Computed values

SiHCl3 on bare C-type (bixbyite) Y2O3(111), coverage 0.52 per nm², reacted: split into SiHCl2 (on O) and Cl (on Y), 1 Si-Cl bond opened / r²SCAN+rVV10 (remark: not checked against measurements; other products may be lower) / reaction energy for chemisorption from the gas, with reaction at the surface (negative = exothermic): -4.02 eV
monoclinic HfO2 (space group P21/c), Te on O's site, on the O site with 3 Hf neighbours at a mean 2.08 Å, net spin 0 μB at charge 0 and 1 μB at charge -1 / DFT-HSE06 (remark: such energies were too low in their lab check) / vertical defect-to-conduction-band transition energy, initial charge -1: 1.25 eV
SnO2 (space group P42/mnm) with 2.08% of the Sn atoms replaced by Ti (5.7×10²⁰ cm⁻³), periodic dopants in charge state q = 0, undoped lattice parameters from r2SCAN, w/o SOC / TASK on r²SCAN geometries (remark: not checked against measurements) / mean energy of the third-lowest Ti d level in the conduction band (above the valence band edge): 5.58 eV / bottom of the third-lowest Ti d level in the conduction band (above the valence band edge): 5.34 eV / top of the third-lowest Ti d level in the conduction band (above the valence band edge): 5.86 eV / filling of the third-lowest Ti d level in the conduction band: 0.0 % / share on Ti of the third-lowest Ti d level in the conduction band: 39 %
Cu(100) + 3.9 H/nm² (adsorbed on the bare surface), reaction H(g) → H(surface), lateral cell area of 1.01 nm² / r²SCAN+rVV10 (remark: this method missed its lab check) / mean differential reaction energy over the range from zero to this coverage: -2.60 eV
non-crystalline Al2O3 with 7.2 surface OH groups per square nanometer, Mo(CO)6 adsorbed on a full inhibitor layer of benzenethiol (bound by PhSH + OH* → C6H5S* + H2O; 2.7 per nm²), lateral cell area: 1.11 nm² / optB88-vdW//r²SCAN+rVV10 (remark: not checked against measurements; one patch of a glass that a learned potential made; the slab has a lower form) / molecular ΔE_ads (negative for binding): -1.08 eV
4H-SiC, P–H defect pair (P_Si–H_i), Si(h) site, total magnetization 0 μ_B (q = +2) and 1 μ_B (q = +1), metastable structure at q = +2 / HISS (remark: one charge is never the lowest (negative U); the pair isn't bound at some charges; this method missed its lab check) / double donor level (2+/1+) above E_v: 1.93 eV / double donor level (2+/1+) below E_c: 1.75 eV
clean (111) surface of rhodium, surface Rh atom (bonded to H and 9 Rh, and to C of the adsorbate; 0.2 Å above the adsorbate-free surface's top heavy atom) beside reacted HCOOH (split into CHO2 (on Rh) and H (on Rh)), surface coverage 1.01 nm⁻² / r²SCAN+rVV10 (remark: other products may be lower) / d_Rh-H: 1.83 Å / smallest bonded Rh–Rh distance: 2.68 Å / Rh-Rh bond length (max): 2.80 Å / r(Rh_surf–C_ads): 1.97 Å
single Rh adatom on uncoated ZrN(100) / rev-vdW-DF2 (remark: the same calculation in r2SCAN+rVV10 missed its lab check on metal adatoms; the program warned about an electronic state) / ΔE_ads from the free atom (negative = exothermic): -4.902 eV
3-atom Cu cluster on Ru(0001), with a full layer of H in fcc hollows, lowest total energy among the structures sampled, no cluster-surface reaction / r²SCAN+rVV10 (remark: this method missed its lab check) / binding energy per atom relative to isolated adatoms (positive = bound): 0.44 eV / E/atom above the bulk metal: 0.89 eV / energy released per atom on forming the adsorbed cluster from free gas-phase atoms (positive if exothermic): 3.25 eV
amorphous In-Zn oxide (In:Zn = 1:1), O atom (bonded to 3 In and 1 Zn; 2.04 Å from the defect) at interstitial H (charge -1; as a hydroxyl; nearest metals In at 2.6 Å, In at 2.6 Å, Zn at 2.7 Å, In at 2.7 Å and Zn at 2.7 Å) / DFT-r2SCAN (remark: such values missed their lab check; a learned potential made the glass; the structure isn't a minimum in HSE06; it may ionize in a larger cell; metals trap two of the electrons, and in HSE06 such forms are almost never as stable as charge +1; includes a lasting rearrangement of the glass) / oxygen-17 quadrupolar coupling C_Q: 4.41 MHz / EFG asymmetry parameter η: 0.60
breakdown of SiF3CH3 already adsorbed on tungsten (110) into CH3* and SiF3* / rev-vdW-DF2 (remark: DFT didn't follow the whole path) / TS C···Si distance (bond cleavage): 1.92 Å / transition-state imaginary-mode wavenumber with immobile slab atoms, sign dropped: 83 1/cm / net Bader charge of the adsorbate at the transition state: -0.62 e / E_ZPE(TS) − E_ZPE(IS): -0.04 eV
polar orthorhombic (Pca21) HfO2 with Er on 6.25% of the cation sites and compensating vacancies on 1.56% of the O sites, (001) film at -2% biaxial strain, one quasi-random Hf30Er2O63 cell, single domain, axis 1 the long one and 3 along the polarization as counted from fluorite / r²SCAN+rVV10 (remark: not checked against measurements) / elastic tensor component C11: 455 GPa / elastic tensor component C22: 407 GPa / elastic tensor component C33: 428 GPa / elastic tensor component C23: 151 GPa / elastic tensor component C13: 146 GPa / elastic tensor component C12: 202 GPa
OH on clean Ta-terminated θ-TaN(0001), coverage 1.12 per nm², reacted: split into O (on Ta) and H (on Ta), 1 O-H bond opened / rev-vdW-DF2 (remark: the same calculation in r2SCAN+rVV10 missed its lab check; the surface is metastable, as it has a lower form; other products may be lower) / reaction energy for chemisorption from the gas, with reaction at the surface (negative = exothermic): -7.33 eV
melt-quenched amorphous InGaZnO4 (quench rate 270 K/ps), Ga atom (bonded to 4 O; 3.14 Å from the defect) at interstitial H (charge -1; as H on metal; nearest metals Ga at 1.7 Å, In at 2.0 Å, In at 2.7 Å, Ga at 3.1 Å and Ga at 3.1 Å) / HSE06 on r²SCAN geometries (remark: such values missed their lab check; a learned potential made the glass; usually not the lowest form at this charge) / ⁷¹Ga quadrupole coupling C_Q (eQV_zz/h): 16.6 MHz
gas-phase dissociative ionization e⁻ + GeH3Ph → GeH3 + Ph⁺ + 2 e⁻ / CCSD(T)//ωB97X-D3(BJ) (remark: not checked against measurements) / 0 K thermochemical limit for the reaction: 12.01 eV
AlMe3 adsorbed on bare GaSb(110), 0.63 intact molecules per nm² / RPBE-D3//r²SCAN+rVV10 (remark: the same calculation in r2SCAN+rVV10 missed its lab check; counts from the monomer, though the vapour can be largely dimers) / adsorption energy (negative if bound): -0.74 eV
CHCHCH adsorbed on the Si-terminated CoSi2(111) surface / rev-vdW-DF2 / q_ads (Bader): -1.42 e / adsorption-induced work function shift Δφ for a surface area of 1.12 nm² per adsorbate: -0.50 eV / largest harmonic frequency of the adsorbed species: 3084 1/cm
indium zinc oxide (amorphous, 1 In per 2 Zn), O atom (neighbours Zn at 1.96 Å (which has 4 O), Zn at 1.97 Å (4 O), Zn at 2.01 Å (4 O), Zn at 2.02 Å (4 O); 2.6 Å from the defect) at interstitial H (charge 0; as H on metal; nearest metals Zn at 1.7 Å, In at 2.4 Å, Zn at 2.8 Å, In at 2.9 Å and Zn at 3.1 Å) / DFT-r2SCAN (remark: a learned potential made the glass; the structure isn't a minimum in HSE06; this form is never the stable one in HSE06) / oxygen-17 isotropic hyperfine coupling (HFC): -24.6 MHz / ¹⁷O hyperfine principal value (smallest in magnitude): -8.2 MHz / principal value of A(¹⁷O) with the second-largest magnitude: -8.4 MHz / largest-magnitude principal value of the ¹⁷O hyperfine tensor: -57.2 MHz
electron-induced heterolytic cleavage CrOBr3 → CrOBr2⁺ + Br⁻ in the gas phase / B2GP-PLYP-D3(BJ)//ωB97X-D3(BJ) (remark: not checked against measurements; spin-contaminated) / 0 K thermochemical limit for the reaction: 8.84 eV
beta-ZrSi (space group Cmcm, no. 63), (101) single crystal, transport along [10-1], fully diffuse surface scattering (p = 0) / r²SCAN + a Boltzmann size-effect model (remark: not checked against measurements; its bulk resistivity comes from a calculation that missed its lab check) / electrical resistivity as a 5 nm thin film at 295 K: 28.9 uOhm cm / electrical resistivity as a 10 nm thin film at 295 K: 21.4 uOhm cm / electrical resistivity as a 20 nm thin film at 295 K: 17.2 uOhm cm
cubic CdTe (space group F-43m, no. 216), ISF lying in the (111) plane, 3% compressive strain normal to the plane, including the work done against the constant normal stress / HSE06 on r²SCAN geometries (remark: not checked against measurements) / fault energy per unit area: 12.7 mJ/m²
gas-phase dissociative ionization e⁻ + RhCp(chd) → Rh(chd) + Cp⁺ + 2 e⁻, chd: 1,3-cyclohexadiene / B2GP-PLYP-D3(BJ)//ωB97X-D3(BJ) (remark: not checked against measurements) / 0 K thermochemical limit for the reaction: 13.15 eV
gas-phase dissociative ionization e⁻ + nPrCHO → CH3CH2CH2CO + H⁺ + 2 e⁻, parent molecule: butanal / CCSD(T)//ωB97X-D3(BJ) / 0 K thermochemical limit for the reaction: 17.37 eV
gas-phase dissociative electron attachment e⁻ + Mo(NtBu)2(OH) → Mo(NtBu)2 + OH⁻ / ωB97M-V//ωB97X-D3(BJ) (remark: not checked against measurements; a ground state's spin is unsure) / 0 K thermochemical limit for the reaction: 3.12 eV